With DFT (r2SCAN), we obtain for an O atom (of a hydroxyl; neighbours Zn at 1.93 Å (which has 4 O), In at 2.08 Å (6 O); H at 0.986 Å; 0.99 Å from the defect) at interstitial H (charge +1; as a hydroxyl; nearest metals Zn at 2.5 Å, In at 2.6 Å, Ga at 3.0 Å, In at 3.0 Å and In at 3.2 Å) in am-InGaZnO4 (remark: such values missed their lab check; a learned potential made the glass; includes a lasting rearrangement of the glass) a quadrupole coupling C_Q of ¹⁷O of 6.82 MHz and a field-gradient asymmetry η of 0.53.